Computed values

GdKTe4 (P4/nbm, tetragonal) by PBEsol -> net magnetic moment μ 1.16 μB per atom